| Crystal | Symmetry | System | Functional | Remark | Result |
|---|---|---|---|---|---|
| YNb<sub>2</sub>Ge<sub>2</sub> | I4/mmm | - | DFT-HSE06 | - | electronic DOS in a window of about ±0.2 eV centered on the Fermi energy 0.237 states/eV per atom |
| SbAl<sub>3</sub>P<sub>4</sub> | P3m1 | - | rSCAN | doubtful: it includes the strain energy of another functional's geometry | ΔH<sub>f</sub> -0.40 eV/atom |
| MgBi<sub>2</sub>HfO<sub>6</sub> | R3 | [11-20], [0001] shear strain component = +4.5% | DFT-HSE06 | - | lowest zone-center optical phonon frequency (negative if imaginary) 57.26 cm-1 |
| H<sub>2</sub>InF<sub>5</sub> | P1 | - | DFT (LDA) | doubtful: it includes the strain energy of another functional's geometry | ΔH<sub>f</sub> -2.21 eV/atom |
| LaAl | P63/mmc | - | DFT-HSE06 | doubtful | electronic DOS in a window of about ±0.2 eV centered on the Fermi energy 0.707 states/eV per atom |
| GeTiO<sub>4</sub> | Cc | -2% equibiaxial strain in (100) | rigid-ion Morse (force field) | doubtful; without LO-TO splitting | ω<sub>max</sub>(Γ) 1041 cm-1 |
| ScSbNi<sub>2</sub>O<sub>6</sub> | R3 | -0.5% equibiaxial strain in (11-20) | DFT-r2SCAN | not the ground state | total magnetic moment per atom 0.40 Bohr magnetons per atom |
| Co<sub>2</sub>NiCu<sub>3</sub>Zn<sub>3</sub>Al<sub>3</sub> | Cmm2 | - | PBEsol+DMFT | - | calculated band-gap energy 0.00 eV |
| LaAu2Zn2 | I4/mmm | +0.5% uniaxial strain along [001] | HISS+SOC | - | cell volume per atom 21.0 Å³ per atom |
| Ti<sub>3</sub>VAl<sub>2</sub>N<sub>2</sub> | P3m1 | - | r²SCAN+SOC | - | cell volume per atom 12.7 Å³ per atom |
| WVS3Se | P3m1 | +1% biaxial strain in the (0001) plane | DFT (LDA) | - | electronic DOS in a window of about ±0.2 eV centered on the Fermi energy 0.416 states/eV per atom; spin polarisation of the electronic states near the Fermi level -37.60 %; maximum local spin moment 0.536 Bohr magnetons |
| HgMg<sub>4</sub>S<sub>2</sub>Te<sub>3</sub> | R3m | - | DFT-r2SCAN | - | hole eff. mass (directional harmonic avg.) 0.285 mₑ |